Simulation summary

Calculations on the reaction Ru(CH2CHCH2)2(cod)* + O* → Ru(CH2CHCH2)(CH2CHCH)(cod)* + OH* on Ru(0001) (cod: 1,5-cyclooctadiene) with rev-vdW-DF2 (remark: this method missed its lab check; a lower path, on which other bonds change too, may exist) yield an activation barrier with respect to the separately adsorbed reactants of 1.24 eV. With ωB97M-V//r²SCAN+rVV10 with a CCSD(T) cluster correction, we obtain for the etch step (*O)2Si(OH)2 + HF(g) → (*O)SiF(OH)2 + *OH (HF breaking the Si-O back bond) on amorphous SiO2 with 4.1 OH per nm² (at a site where one Si atom starts bonded to O at 1.60, O at 1.63, O at 1.64, O at 1.64 Å, 1.45 nm² cell) (remark: not checked against measurements; one patch of a glass that a learned potential made; one site of one small amorphous model; the surface is metastable, as it has a lower form) a binding energy of the reactant on the surface before reaction (negative if bound) of -0.61 eV. Calculations on one H2O molecule in non-crystalline InGaZnO4 (most stable site in a single supercell, center 2.33 Å from the nearest unperturbed host atom, shortest guest–host distance d(H–O) = 1.48 Å, static) with r²SCAN+rVV10 (remark: a learned potential made the glass; bonds of the glass change; for the intact gas, which may also react with the glass) yield a rigid-host harmonic frequency ω of guest mode 7 (in descending order of frequency) of 430 1/cm, a rigid-host harmonic frequency ω of guest mode 8 (in descending order of frequency) of 350 1/cm and a rigid-host harmonic frequency ω of guest mode 9 (in descending order of frequency) of 150 1/cm. Calculations on the reaction SiMe3Cl → SiMe3* + Cl* (dissociative adsorption) on clean (-111) facet of monoclinic HfO2 (1.31 nm² surface cell) with HSE06-D3(BJ)//r²SCAN+rVV10 (remark: not checked against measurements) yield a pre-reaction adsorption energy, negative when bound of -0.99 eV and a ΔE_rxn from the separated reactants to the product of -2.44 eV. With r²SCAN ΔSCF on r²SCAN+rVV10 geometries, we obtain for a surface Al atom (bonded to 5 O, and to N of the adsorbate; 2.0 Å below the adsorbate-free surface's top heavy atom) beside intact adsorbed aniline on amorphous Al2O3 bearing 7.2 OH groups per square nanometer (surface coverage 0.90 nm⁻²) (remark: one small patch, and a learned potential made the glass; the surface is metastable, as it has a lower form) an Al 2p3/2 binding energy shift relative to the substrate peak of 0.56 eV, an initial-state contribution to the Al 2p3/2 core-level shift relative to the substrate peak of 0.53 eV and a core-hole screening contribution to the Al 2p3/2 BE shift relative to the substrate signal of 0.03 eV. Calculations on P42/nmc tetragonal HfO2:N (3.12% of anion sites) with charge-compensating V_O (1.56% of O sites) (coherent with the polar phase's (111) plane at 0% biaxial strain, in its own energetically preferred orientation, Hf32O61N2 simulation cell) with r²SCAN+rVV10 (remark: the tetragonal cell is distorted, and is tetragonal only on average) yield an ECN of Hf of 6.6, a mean bond length around Hf of 2.138 angstrom, an ECN of O of 3.4, a mean bond length around O of 2.139 angstrom, an ECN of N of 3.9 and a mean bond length around N of 2.144 angstrom. With LAK + Boltzmann transport with a constant mean free path, we obtain for CaZn2Al2 (space group I4/mmm) (r2SCAN-optimized geometry) (remark: the same calculation in r2SCAN missed its lab check) a weak-field ordinary Hall coefficient at 295 K with the magnetic field along the a axis of 1.15 ×10⁻¹⁰ m³/C, a 295 K low-field ordinary Hall coefficient (B along c, electrons negative, holes positive) of 2.50 ×10⁻¹⁰ m³/C and an orientation-averaged normal Hall coefficient at 295 K (low field, negative for n-type conduction) of 1.60 ×10⁻¹⁰ m³/C. With r²SCAN, we obtain for Au solute atom at the Σ9 (114) symmetric tilt grain boundary about the [1-10] axis in body-centred cubic Mo (Γ = 1/0.84 atoms/nm²) (remark: not checked against measurements) a surface segregation energy from a substitutional site in bulk Mo, solute left at its as-cleaved site (negative if bound) of -2.26 eV. With r²SCAN+rVV10, we obtain for the reaction GaCH3(g) + H* → GaH(CH3)* (insertion in a surface bond) at a surface Si atom on H-covered Si(001)-2×1 (2.36 nm² cell) a transition-state shift in the cell's outward dipole with respect to the surface before the reaction step of 0.23 e Å, a Hirshfeld charge on the reacting Si atom in the transition state of 0.01 e, a Hirshfeld charge on the reacting H atom in the transition state of -0.11 e, a Hirshfeld charge on the reacting Ga atom in the transition state of 0.26 e and a change in the cell's outward dipole (with the products adsorbed, from the surface before the step) of 0.11 e Å.